Computed values

Task: estimate the PBEsol result for MnFe5CoGe (space group P2/m) (+1% biaxial strain in the (100) plane).
Answer: cell volume per atom 11 Å³ per atom

Task: estimate the r2SCAN result for S1 Se1 Sn6 Te4 (space group Cm) (lattice fixed to that of Zn₆SSeTe₄).
Answer: near-Fermi-level density of states (DOS, window half-width ≈ 0.4 eV) 0.360 states/eV per atom

Q: What does HSE06+D3(BJ) give for Cl5 Na2 Sb1 Y2 (space group I4/mmm) (under 1 GPa)?
A: The computed minimum direct band gap is 0.748 eV.

Q: What does WC give for Fe5 Pt3 (space group P4/mmm)?
A: The total magnetic moment per atom is 1.8 μB/atom.

Q: What does PET-OMat-S (machine-learned potential) give for Y2ZnN (space group Cmcm)?
A: The frequency of the lowest Γ-point optical mode (negative values denote imaginary frequencies) is 71.31 1/cm.

Q: What does PET-OMat-S (machine-learned potential) give for Co1 In8 (space group P6̄2m) ((0001) plane strained biaxially by -0.75%)?
A: The cell volume per atom is 24 Å³ per atom.

Q: What does BLYP give for Bi1 Cs1 In1 K1 (space group R3m)?
A: The electron effective mass is 0.49 m_0.

Task: estimate the r2SCAN result for Ag3 Sn4 (space group P3̄m1) (remark: doubtful: the average over energy may be far from the value at the Fermi level itself, and can even change the other way).
Answer: near-Fermi-level density of states (DOS, window half-width ≈ 0.2 eV) 0.384 states/eV per atom

Task: estimate the PBEsol result for Al1 F6 In1 Pb1 (space group P312).
Answer: harmonic average of the effective mass of holes over crystal directions 1.566 m_0

Task: estimate the TASK result for C₄H₁₁NO₂Se (space group Pmn2₁).
Answer: harmonic average of the effective mass of holes over crystal directions 1.553 m_0

Q: What does PBEsol give for CsKSn2As2 (space group P3m1)?
A: The electron effective mass is 0.20 m_0.

Task: estimate the PBEsol result for C₆H₁₂N₂O₄Sn (space group C2/c) (remark: doubtful).
Answer: electron effective mass 7.56 m_0